Relaxed structures from a DFT study of Si on Ga's site at the Sb core of the 90° Shockley partial in GaSb (F-43m)

They can include metastable forms and reference structures, such as a clean host or a free molecule. Learned potentials proposed many of the starting structures, and made any amorphous part.

The defect in the dipole's cell (Ga287Sb288Si, charge -1), relaxed in r2SCAN:
576
Lattice="21.2393 -21.3152 0.0118 23.7565 21.3152 -0.032 0 0 17.3492" pbc="T T T"
Sb 22.12 -18.208 0.016
Ga 24.593 -17.31 0.015
Sb 24.486 -14.653 0.012
Sb 16.97 -14.643 0.009
Ga 19.479 -13.754 0.014
Ga 26.95 -13.72 0.008
Sb 11.876 -11.111 0.019
Sb 19.442 -11.091 0.011
Sb 26.913 -11.079 0.007
Ga 21.95 -10.208 0.01
Sb 21.986 -7.551 0.01
Sb 29.414 -7.57 0.012
Ga 24.493 -6.655 0.006
Ga 31.887 -6.682 0.022
Ga 9.303 -6.624 0.018
Ga 16.98 -6.649 0.004
Sb 31.942 -4.053 0.018
Sb 9.212 -3.959 0.02
Sb 17.099 -3.987 0.001
Sb 24.591 -4.001 0.015
Ga 4.153 -3.105 0.018
Ga 19.649 -3.11 0.008
Ga 27.088 -3.087 0.01
Sb 19.998 -0.463 0.009
Sb 27.382 -0.45 0.015
Ga 1.251 0.45 0.044
Ga 22.511 0.454 -0.002
Sb 30.424 3.037 -0.01
Sb 22.85 3.101 0.007
Sb 38.344 3.055 -0.005
Sb 15.514 3.235 0.005
Ga 33.033 3.856 0.031
Ga 25.379 4.002 0.006
Ga 40.837 4.012 -0.013
Ga 17.994 4.051 0.006
Sb 33.087 6.565 0.004
Sb 18.066 6.684 0.006
Sb 25.5 6.661 0.003
Ga 28.024 7.543 0.006
Ga 35.614 7.503 -0.013
Ga 20.551 7.564 0
Sb 20.575 10.211 -0.001
Sb 28.062 10.207 -0.001
Ga 15.611 11.049 0.013
Ga 23.063 11.106 -0.008
Ga 30.581 11.09 0.006
Sb 15.566 13.681 0.038
Sb 23.024 13.761 -0.013
Sb 30.555 13.762 -0.007
Ga 25.517 14.653 -0.013
Sb 25.415 17.31 -0.021
Ga 20.409 18.184 -0.02
Ga 34.436 -3.267 0.132
Sb 3.787 -0.449 0.106
Ga 8.599 0.428 0.081
Ga 14.942 0.675 0.348
Sb 34.874 -0.68 0.526
Ga 12.655 0.663 1.346
Sb 37.529 -0.621 1.913
Sb 13.226 -3.863 2.006
Sb 11.874 3.156 2.029
Ga 13.173 -6.553 2.097
Ga 37.999 -3.216 2.142
Ga 15.854 -3.046 2.15
Sb 30.997 -0.468 2.095
Ga 42.533 0.469 2.143
Ga 7.028 4.053 2.125
Ga 14.282 4.155 2.135
Sb 36.876 6.555 2.15
Ga 9.412 7.59 2.101
Sb 21.66 17.286 2.144
Ga 24.127 18.192 2.145
Sb 18.385 -18.196 2.176
Ga 20.873 -17.296 2.184
Sb 20.749 -14.643 2.179
Sb 28.187 -14.623 2.158
Ga 15.648 -13.806 2.178
Ga 23.241 -13.757 2.177
Sb 15.647 -11.115 2.172
Sb 23.197 -11.102 2.175
Sb 30.624 -11.098 2.15
Ga 33.122 -10.28 2.161
Ga 10.621 -10.17 2.19
Ga 18.17 -10.214 2.183
Ga 25.684 -10.2 2.179
Sb 33.114 -7.658 2.153
Sb 25.71 -7.55 2.178
Sb 10.635 -7.471 2.18
Sb 18.209 -7.54 2.19
Ga 35.586 -6.799 2.249
Ga 20.737 -6.662 2.182
Ga 28.198 -6.657 2.176
Sb 5.459 -3.971 2.195
Sb 20.852 -4 2.196
Sb 28.292 -4.008 2.169
Ga 23.374 -3.096 2.184
Ga 30.784 -3.124 2.188
Ga 7.966 -3.023 2.233
Sb 23.65 -0.443 2.202
Ga 18.896 0.442 2.213
Ga 26.174 0.467 2.167
Sb 34.268 2.985 2.25
Sb 4.594 3.099 2.173
Sb 19.145 3.097 2.179
Sb 26.618 3.104 2.175
Ga 36.922 3.84 2.154
Ga 21.642 3.997 2.18
Ga 29.196 3.966 2.167
Sb 29.287 6.641 2.172
Sb 21.761 6.655 2.172
Sb 14.345 6.768 2.165
Ga 31.838 7.489 2.186
Ga 16.845 7.559 2.172
Ga 24.262 7.558 2.171
Sb 16.854 10.19 2.178
Sb 24.304 10.218 2.166
Sb 31.868 10.189 2.17
Ga 19.329 11.091 2.166
Ga 26.81 11.112 2.166
Sb 19.28 13.736 2.156
Sb 26.786 13.776 2.161
Ga 21.759 14.635 2.153
Ga 29.296 14.679 2.165
Sb 23.791 20.851 2.16
Sb 35.565 -4.175 2.312
Sb 16.404 -0.43 2.251
Ga 5.091 0.455 2.258
Sb 7.681 -0.358 2.421
Ga 33.473 0.422 2.473
Sb 12.666 -0.38 3.877
Ga 12.078 -2.977 4.23
Sb 41.256 -0.464 4.247
Ga 38.681 0.434 4.166
Ga 10.669 4.108 4.227
Sb 16.966 -14.658 4.341
Sb 24.477 -14.658 4.347
Ga 19.476 -13.765 4.345
Ga 26.954 -13.769 4.34
Sb 19.444 -11.103 4.345
Sb 26.902 -11.123 4.34
Ga 14.39 -10.166 4.33
Ga 21.951 -10.217 4.344
Ga 29.381 -10.25 4.323
Sb 21.985 -7.558 4.346
Sb 29.377 -7.62 4.333
Sb 14.411 -7.471 4.306
Ga 31.873 -6.836 4.328
Ga 24.484 -6.653 4.344
Sb 31.872 -4.226 4.318
Sb 39.211 -4.055 4.332
Sb 24.601 -3.999 4.344
Ga 27.104 -3.098 4.336
Sb 27.364 -0.446 4.335
Ga 29.867 0.431 4.276
Ga 1.25 0.455 4.337
Sb 15.429 3.109 4.283
Sb 22.858 3.103 4.35
Sb 38.316 3.08 4.306
Sb 8.203 3.227 4.329
Ga 17.92 3.978 4.34
Ga 25.387 4.009 4.341
Ga 40.834 3.996 4.303
Sb 18.034 6.631 4.338
Sb 10.654 6.737 4.254
Sb 25.511 6.673 4.339
Ga 20.522 7.532 4.338
Ga 35.624 7.496 4.329
Ga 13.125 7.604 4.338
Ga 28.037 7.562 4.335
Sb 13.118 10.227 4.34
Sb 20.557 10.186 4.331
Sb 28.087 10.234 4.332
Ga 23.045 11.091 4.334
Ga 30.612 11.138 4.329
Sb 23.004 13.747 4.326
Sb 30.622 13.828 4.325
Ga 18.049 14.614 4.332
Ga 25.497 14.639 4.325
Sb 25.391 17.295 4.317
Ga 20.412 18.201 4.303
Sb 22.125 -18.206 4.352
Ga 24.599 -17.308 4.354
Sb 11.879 -11.115 4.352
Ga 16.957 -6.612 4.359
Ga 9.389 -6.503 4.357
Sb 17.039 -3.939 4.372
Sb 9.414 -3.792 4.361
Ga 4.118 -3.119 4.351
Ga 19.611 -3.09 4.363
Sb 3.76 -0.459 4.357
Ga 15.148 0.433 4.4
Ga 22.487 0.456 4.403
Sb 30.423 3.054 4.362
Ga 33.051 3.881 4.432
Sb 33.087 6.581 4.386
Ga 15.62 11.034 4.352
Sb 15.602 13.658 4.376
Ga 34.291 -3.291 4.473
Sb 19.951 -0.442 4.451
Ga 8.793 0.661 4.696
Sb 33.79 -0.697 4.926
Ga 11.073 0.652 5.7
Sb 31.193 -0.657 6.285
Sb 37.692 -0.484 6.41
Ga 42.489 0.45 6.436
Sb 11.817 3.142 6.375
Ga 9.423 7.574 6.442
Sb 18.356 -18.209 6.512
Ga 20.852 -17.312 6.518
Sb 20.737 -14.654 6.519
Sb 28.185 -14.614 6.524
Ga 23.232 -13.769 6.518
Ga 15.7 -13.75 6.51
Sb 15.674 -11.077 6.495
Sb 23.188 -11.111 6.517
Sb 30.629 -11.104 6.486
Ga 10.622 -10.175 6.52
Ga 18.195 -10.199 6.513
Ga 25.676 -10.215 6.505
Ga 33.113 -10.244 6.519
Sb 25.697 -7.566 6.512
Sb 33.108 -7.621 6.532
Sb 10.634 -7.477 6.523
Sb 18.234 -7.536 6.511
Ga 35.598 -6.798 6.545
Ga 20.759 -6.657 6.518
Ga 28.187 -6.693 6.498
Ga 13.169 -6.558 6.495
Sb 28.257 -4.052 6.509
Sb 5.431 -4.007 6.509
Sb 20.878 -4 6.515
Sb 13.214 -3.866 6.487
Ga 30.748 -3.251 6.468
Ga 7.924 -3.052 6.508
Ga 23.405 -3.097 6.519
Ga 37.962 -3.146 6.481
Sb 23.742 -0.449 6.538
Ga 26.254 0.474 6.529
Sb 4.592 3.113 6.513
Sb 19.119 3.089 6.517
Sb 26.615 3.118 6.517
Ga 14.299 4.014 6.471
Ga 21.63 3.987 6.513
Ga 29.173 3.991 6.51
Ga 37.035 3.973 6.513
Ga 7.038 4.066 6.524
Sb 21.753 6.649 6.508
Sb 36.949 6.646 6.496
Sb 14.323 6.667 6.492
Sb 29.28 6.659 6.51
Ga 16.817 7.518 6.506
Ga 24.258 7.546 6.506
Ga 31.818 7.537 6.526
Sb 16.845 10.156 6.514
Sb 24.299 10.206 6.501
Sb 31.859 10.219 6.507
Ga 19.322 11.067 6.498
Ga 26.806 11.095 6.5
Sb 19.285 13.714 6.492
Sb 26.774 13.756 6.492
Ga 21.756 14.644 6.493
Ga 29.281 14.649 6.488
Sb 21.661 17.301 6.477
Ga 24.131 18.206 6.483
Sb 23.803 20.868 6.474
Sb 35.571 -4.175 6.578
Ga 15.805 -3.006 6.564
Sb 7.338 -0.436 6.615
Ga 18.655 0.449 6.608
Ga 4.859 0.45 6.561
Sb 34.514 3.049 6.588
Sb 16.055 -0.345 6.753
Ga 35.222 0.461 6.792
Sb 11.07 -0.413 8.207
Sb 14.446 -7.518 8.642
Sb 39.212 -4.085 8.627
Ga 11.709 -3.007 8.556
Sb 27.557 -0.45 8.628
Sb 41.368 -0.466 8.638
Ga 30.158 0.424 8.616
Ga 38.858 0.398 8.609
Sb 30.479 3.076 8.649
Ga 10.682 4.087 8.562
Sb 10.644 6.715 8.61
Ga 20.41 18.188 8.645
Sb 22.117 -18.209 8.689
Ga 24.591 -17.311 8.689
Sb 24.485 -14.653 8.686
Sb 16.971 -14.645 8.685
Ga 19.48 -13.753 8.69
Ga 26.95 -13.72 8.68
Sb 11.882 -11.102 8.693
Sb 19.446 -11.088 8.688
Sb 26.914 -11.078 8.677
Ga 14.405 -10.197 8.669
Ga 21.955 -10.203 8.687
Ga 29.403 -10.21 8.65
Sb 29.418 -7.567 8.666
Sb 21.998 -7.543 8.694
Ga 31.894 -6.683 8.687
Ga 9.303 -6.625 8.691
Ga 16.984 -6.645 8.681
Ga 24.509 -6.647 8.692
Sb 9.211 -3.959 8.695
Sb 17.105 -3.984 8.677
Sb 24.62 -3.988 8.693
Sb 31.963 -4.049 8.678
Ga 4.15 -3.105 8.691
Ga 19.656 -3.105 8.688
Ga 27.132 -3.086 8.683
Sb 20.013 -0.459 8.693
Ga 1.239 0.448 8.713
Ga 22.535 0.453 8.692
Sb 38.343 3.045 8.671
Sb 8.265 3.108 8.662
Sb 22.854 3.102 8.685
Sb 15.511 3.235 8.679
Ga 33.081 3.905 8.709
Ga 25.383 4.003 8.689
Ga 40.835 4.007 8.662
Ga 17.99 4.055 8.683
Sb 33.098 6.599 8.679
Sb 18.064 6.687 8.68
Sb 25.5 6.662 8.68
Ga 28.027 7.537 8.685
Ga 35.63 7.516 8.664
Ga 13.122 7.574 8.659
Ga 20.547 7.568 8.675
Sb 13.115 10.21 8.669
Sb 20.572 10.214 8.672
Sb 28.063 10.204 8.675
Ga 15.616 11.028 8.681
Ga 23.06 11.11 8.668
Ga 30.581 11.091 8.682
Sb 15.575 13.653 8.702
Sb 23.022 13.764 8.66
Sb 30.554 13.762 8.667
Ga 18.04 14.59 8.655
Ga 25.515 14.657 8.661
Sb 25.411 17.313 8.653
Ga 34.465 -3.264 8.779
Sb 3.78 -0.448 8.778
Ga 8.599 0.427 8.756
Ga 14.934 0.677 9.025
Sb 34.97 -0.686 9.164
Ga 12.649 0.663 10.023
Sb 13.225 -3.863 10.681
Sb 37.545 -0.637 10.656
Sb 11.872 3.156 10.703
Sb 28.185 -14.621 10.832
Sb 15.654 -11.107 10.847
Sb 30.618 -11.103 10.816
Ga 13.172 -6.552 10.771
Ga 28.234 -6.632 10.829
Ga 38.033 -3.23 10.815
Ga 15.853 -3.046 10.822
Ga 26.33 0.45 10.836
Ga 42.521 0.465 10.817
Sb 4.593 3.1 10.847
Sb 26.646 3.102 10.844
Ga 36.942 3.856 10.831
Ga 7.027 4.053 10.8
Ga 14.282 4.148 10.812
Sb 29.3 6.626 10.844
Sb 36.889 6.566 10.827
Sb 21.761 6.657 10.844
Sb 14.351 6.758 10.843
Ga 9.412 7.582 10.775
Ga 24.262 7.559 10.847
Sb 24.304 10.219 10.84
Sb 31.869 10.191 10.847
Ga 19.332 11.092 10.84
Ga 26.81 11.112 10.84
Sb 19.288 13.737 10.831
Sb 26.786 13.776 10.833
Ga 21.764 14.639 10.828
Ga 29.295 14.678 10.84
Sb 21.655 17.29 10.816
Ga 24.123 18.195 10.819
Sb 23.784 20.854 10.834
Sb 18.383 -18.198 10.853
Ga 20.871 -17.295 10.859
Sb 20.753 -14.64 10.855
Ga 15.657 -13.797 10.854
Ga 23.245 -13.752 10.852
Sb 23.206 -11.095 10.852
Ga 33.107 -10.285 10.863
Ga 10.623 -10.17 10.866
Ga 18.177 -10.206 10.859
Ga 25.696 -10.193 10.851
Sb 33.092 -7.635 10.876
Sb 10.634 -7.47 10.854
Sb 18.217 -7.532 10.867
Sb 25.741 -7.541 10.865
Ga 35.611 -6.836 10.915
Ga 20.746 -6.653 10.861
Sb 35.62 -4.237 10.922
Sb 5.457 -3.971 10.869
Sb 20.872 -3.99 10.87
Sb 28.325 -3.986 10.859
Ga 23.402 -3.086 10.86
Ga 30.831 -3.138 10.862
Ga 7.963 -3.023 10.907
Sb 31.154 -0.484 10.88
Sb 16.402 -0.43 10.921
Sb 23.756 -0.44 10.858
Ga 18.893 0.445 10.884
Ga 5.087 0.456 10.93
Sb 34.301 3.021 10.918
Sb 19.145 3.101 10.852
Ga 29.225 3.945 10.86
Ga 21.642 4.001 10.853
Ga 31.845 7.493 10.87
Ga 16.847 7.559 10.85
Sb 16.857 10.189 10.854
Sb 7.678 -0.359 11.094
Ga 33.662 0.435 11.116
Sb 12.663 -0.382 12.551
Ga 12.076 -2.978 12.904
Sb 41.273 -0.462 12.943
Ga 38.707 0.439 12.872
Ga 10.668 4.105 12.902
Sb 10.654 6.735 12.929
Sb 22.13 -18.199 13.026
Ga 24.605 -17.297 13.028
Sb 16.971 -14.655 13.017
Sb 24.489 -14.643 13.022
Ga 19.48 -13.761 13.021
Ga 26.968 -13.748 13.016
Sb 11.881 -11.114 13.028
Sb 19.45 -11.099 13.02
Sb 26.923 -11.092 13.017
Ga 14.391 -10.163 13.005
Ga 21.957 -10.21 13.02
Ga 29.419 -10.242 13.001
Sb 21.999 -7.551 13.021
Sb 29.428 -7.58 13.018
Sb 14.41 -7.468 12.98
Si 31.889 -6.753 13.018
Ga 16.956 -6.608 13.032
Ga 24.5 -6.641 13.022
Ga 9.387 -6.505 13.032
Sb 31.946 -4.164 13.045
Sb 39.219 -4.062 13.017
Sb 24.625 -3.989 13.022
Sb 17.042 -3.936 13.043
Sb 9.412 -3.793 13.035
Ga 4.115 -3.119 13.025
Ga 19.616 -3.085 13.03
Ga 27.13 -3.081 13.033
Sb 3.759 -0.458 13.03
Sb 27.478 -0.442 13.041
Ga 1.251 0.46 13.009
Ga 22.521 0.453 13.042
Sb 15.431 3.101 12.956
Sb 22.866 3.103 13.016
Sb 38.317 3.085 12.993
Sb 8.202 3.227 13.003
Ga 17.92 3.98 13.014
Ga 25.399 3.999 13.014
Ga 40.834 3.997 12.983
Sb 18.036 6.634 13.016
Sb 25.516 6.665 13.007
Ga 20.524 7.532 13.011
Ga 35.627 7.498 13.005
Ga 13.128 7.59 13.012
Ga 28.043 7.553 13.005
Sb 13.13 10.215 13.016
Sb 20.559 10.185 13.005
Sb 28.088 10.228 13.001
Ga 15.631 11.031 13.034
Ga 23.047 11.092 13.008
Ga 30.612 11.136 13.007
Sb 23.008 13.748 13
Sb 30.62 13.826 13
Ga 18.064 14.61 13.009
Ga 25.5 14.64 12.999
Sb 25.387 17.296 12.991
Ga 20.418 18.202 12.983
Ga 34.446 -3.316 13.079
Sb 19.974 -0.439 13.104
Ga 15.146 0.428 13.071
Ga 30.033 0.373 13.133
Sb 30.446 3.035 13.055
Ga 33.053 3.874 13.109
Sb 33.095 6.576 13.064
Sb 15.614 13.655 13.058
Sb 34.072 -0.757 13.395
Ga 8.791 0.66 13.369
Ga 11.072 0.651 14.375
Sb 37.723 -0.492 15.112
Ga 42.514 0.453 15.119
Sb 11.817 3.141 15.05
Ga 14.302 4.004 15.143
Ga 9.425 7.567 15.119
Sb 18.361 -18.207 15.19
Ga 20.856 -17.308 15.194
Sb 20.742 -14.65 15.193
Sb 28.185 -14.612 15.2
Ga 15.694 -13.757 15.183
Ga 23.238 -13.761 15.193
Sb 15.67 -11.082 15.169
Sb 23.197 -11.103 15.191
Sb 30.626 -11.108 15.174
Ga 33.105 -10.252 15.171
Ga 10.622 -10.176 15.196
Ga 18.191 -10.201 15.185
Ga 25.687 -10.201 15.185
Sb 33.094 -7.602 15.175
Sb 10.633 -7.478 15.198
Sb 18.229 -7.538 15.181
Sb 25.729 -7.55 15.181
Ga 35.609 -6.77 15.213
Ga 20.753 -6.658 15.186
Ga 13.167 -6.558 15.17
Ga 28.22 -6.641 15.207
Sb 5.431 -4.007 15.182
Sb 20.873 -4.001 15.183
Sb 28.305 -4.004 15.202
Sb 13.214 -3.865 15.159
Ga 7.924 -3.053 15.183
Ga 23.398 -3.097 15.187
Ga 30.779 -3.092 15.195
Ga 37.985 -3.149 15.173
Ga 15.806 -3.007 15.236
Sb 23.73 -0.45 15.194
Sb 31.417 -0.537 15.195
Ga 4.86 0.451 15.235
Ga 26.237 0.465 15.185
Sb 4.593 3.114 15.188
Sb 19.121 3.088 15.187
Sb 26.62 3.11 15.19
Ga 21.634 3.984 15.18
Ga 29.182 3.993 15.192
Ga 37.014 3.961 15.19
Ga 7.038 4.067 15.199
Sb 21.756 6.646 15.18
Sb 36.941 6.635 15.172
Sb 14.33 6.655 15.162
Sb 29.279 6.659 15.184
Ga 16.819 7.521 15.184
Ga 24.262 7.542 15.176
Ga 31.819 7.529 15.203
Sb 16.847 10.162 15.201
Sb 24.301 10.203 15.173
Sb 31.86 10.214 15.183
Ga 19.329 11.064 15.174
Ga 26.807 11.092 15.171
Sb 19.296 13.71 15.168
Sb 26.775 13.754 15.164
Ga 21.764 14.644 15.168
Ga 29.281 14.648 15.163
Sb 21.662 17.3 15.158
Ga 24.133 18.207 15.161
Sb 23.821 20.87 15.155
Sb 35.586 -4.156 15.278
Sb 7.338 -0.436 15.29
Ga 18.664 0.448 15.265
Sb 34.498 3.009 15.264
Sb 16.061 -0.346 15.419
Ga 35.237 0.42 15.428
Sb 11.071 -0.412 16.882
Ga 11.71 -3.007 17.23
Ga 29.926 0.385 17.182
Ga 10.684 4.087 17.237
Ga 14.399 -10.203 17.342
Ga 29.401 -10.211 17.34
Sb 14.442 -7.523 17.316
Sb 39.211 -4.09 17.322
Sb 41.388 -0.468 17.318
Ga 38.9 0.426 17.263
Sb 8.266 3.108 17.337
Sb 10.646 6.715 17.287
Ga 13.125 7.572 17.316
Sb 13.118 10.207 17.323
Ga 18.041 14.588 17.321
